Within r2SCAN with spin–orbit coupling, free carriers (electrons) in monoclinic Bi3CuS5 [C2/m] (remark: The undoped crystal's own electrons and holes change the coefficient by 10 μV/K or more up to 10¹⁹ per cm³ at 300 K, up to 10²⁰ at 600 K and up to 10²⁰ at 900 K, and the second set's often at heavier doping and lower temperature too. Those values hang on the gap, and on giving electrons and holes the same relaxation time. r2SCAN usually makes a gap too narrow. HSE06 gives these bands a gap of 0.38 eV) is found to have a S (600 K, doping 1e+18 cm⁻³) of -13 uV/K, a S (600 K, doping 1e+19 cm⁻³) of -38 uV/K, a S (600 K, doping 1e+20 cm⁻³) of -118 uV/K and a S (600 K, doping 1e+21 cm⁻³) of -44 uV/K.

Free carriers (electrons) in triclinic Ca2(Se2O5)(SeO3) [P-1] was studied in HSE06 with spin–orbit coupling, where its S (600 K, doping 1e+18 cm⁻³) equals -713 uV/K, its S (600 K, doping 1e+19 cm⁻³) equals -514 uV/K, its S (600 K, doping 1e+20 cm⁻³) equals -316 uV/K and its S (600 K, doping 1e+21 cm⁻³) equals -116 uV/K.

Within r2SCAN with spin–orbit coupling, holes in the valence band of monoclinic Cu3PSe3S [Cm] (remark: The undoped crystal's own electrons and holes change the coefficient by 10 μV/K or more up to 10¹⁹ per cm³ at 600 K and up to 10²⁰ at 900 K, and the second set's often at heavier doping and lower temperature too. Those values, of which some even have their sign reversed, hang on the gap, and on giving electrons and holes the same relaxation time. r2SCAN usually makes a gap too narrow. HSE06 gives these bands a gap of 1.10 eV) is found to have a S (600 K, doping 1e+18 cm⁻³) of 202 uV/K, a S (600 K, doping 1e+19 cm⁻³) of 457 uV/K, a S (600 K, doping 1e+20 cm⁻³) of 288 uV/K and a S (600 K, doping 1e+21 cm⁻³) of 142 uV/K.

Within r2SCAN with spin–orbit coupling, free carriers (electrons) in tetragonal Ag2ZnSiO4 [I-4] (remark: The undoped crystal's own electrons and holes change the coefficient by 10 μV/K or more up to 10¹⁸ per cm³ at 900 K, and the second set's often at heavier doping and lower temperature too. Those values hang on the gap, and on giving electrons and holes the same relaxation time. r2SCAN usually makes a gap too narrow. HSE06 gives these bands a gap of 2.06 eV) is found to have a S (600 K, doping 1e+18 cm⁻³) of -442 uV/K, a S (600 K, doping 1e+19 cm⁻³) of -250 uV/K and a S (600 K, doping 1e+20 cm⁻³) of -92 uV/K.